Task: estimate the DFT-PBEsol result for perovskite BaZrO3 ((001) film at -3% biaxial strain, space group I4/mcm) (remark: not checked against measurements).
Answer: theoretical energy band gap 3.33 eV

Task: estimate the DFT (LDA) result for Ca-doped polar orthorhombic ZrO2 (Pca2₁) with Ca on 3.12% of cation sites and charge-compensating vacancies on 1.56% of O sites ((111) film, εxx = εyy = 0%, single SQS cell (Zr31CaO63)) (remark: not checked against measurements).
Answer: theoretical energy band gap (counting any defect levels) 3.46 eV

Task: estimate the DFT (LDA) result for polar orthorhombic (space group No. 29) Hf0.5Zr0.5O2 co-substituted with Al (12.5% of cation sites) and Ge (6.25% of cation sites) plus compensating O-site vacancies (3.12% of O sites) (fully relaxed, single Hf13Zr13Al4Ge2O62 SQS) (remark: not checked against measurements; the polar phase is strongly distorted).
Answer: theoretical energy band gap (counting any defect levels) 3.52 eV

Q: What does r2SCAN+rVV10 give for a bilayer of PtSSe (S-Pt-Se from the bottom) on H-MoTe2 in AbA BaC stacking (anion positions in capital letters, lowest plane first, strained to remove the lattice mismatch) (remark: not checked against measurements)?
A: The theoretical energy band gap is 0.50 eV.

Task: estimate the DFT (r2SCAN) result for monoclinic (P21/c) Hf0.5Zr0.5O2 with Y on 6.25% and Ga on 6.25% of cation sites and compensating vacancies on 3.12% of O sites (fully relaxed, single Hf14Zr14Y2Ga2O62 SQS) (remark: not checked against measurements).
Answer: theoretical energy band gap (counting any defect levels) 4.38 eV

Q: What does r2SCAN+rVV10 give for perovskite GdScO3 ((001) film at +1% biaxial strain, space group P21/m) (remark: not checked against measurements; 4f levels left out)?
A: The theoretical energy band gap is 5.05 eV.

Q: What does HSE06 on r2SCAN+rVV10 geometries give for lutetium and niobium co-doped HfO2, monoclinic P21/c polymorph, 12.5% and 12.5% of cation sites respectively (fully relaxed, single Hf24Lu4Nb4O64 SQS) (remark: not checked against measurements)?
A: The theoretical energy band gap (counting any defect levels) is 4.31 eV.

Q: What does HSE06 on r2SCAN+rVV10 geometries give for a vertical heterostructure of one SnS2 monolayer on one polar α-In2Se3-type Ga2S3 monolayer (1×1/1×1 stack, matching strain applied to the polar layer, its 6-fold side facing SnS2 and its polarization P pointing away) (remark: not checked against measurements)?
A: The theoretical energy band gap is 2.41 eV.

Task: estimate the r2SCAN+rVV10 result for Y-doped monoclinic HfO2 (P21/c) with Y on 6.25% of cation sites and charge-compensating vacancies on 1.56% of O sites (coherent with the (001) plane of the polar phase at +3% biaxial strain, in its own most stable orientation, one SQS supercell (Hf30Y2O63)) (remark: not checked against measurements).
Answer: theoretical energy band gap (counting any defect levels) 4.00 eV

Q: What does hybrid DFT (HSE06) give for tetragonal (P42/nmc) ZrO2 with Gd on 3.12% of the cation sites, Sc on 3.12% of the cation sites and compensating vacancies on 1.56% of the O sites (stress-free, one quasi-random Zr30GdScO63 cell) (remark: not checked against measurements; 4f levels left out)?
A: The theoretical energy band gap (counting any defect levels) is 5.62 eV.

Task: estimate the HSE06 on r2SCAN+rVV10 geometries result for monoclinic (P21/c) HfO2 with Y on 12.5% and Si on 6.25% of cation sites and compensating vacancies on 3.12% of O sites (fully relaxed, single Hf26Y4Si2O62 SQS) (remark: not checked against measurements).
Answer: theoretical energy band gap (counting any defect levels) 5.35 eV

Q: What does rev-vdW-DF2 give for monoclinic CuF2 (space group P2_1/c) (remark: open d shells are described poorly without a U; on a k-mesh that can miss the band edges)?
A: The theoretical energy band gap is 0.45 eV.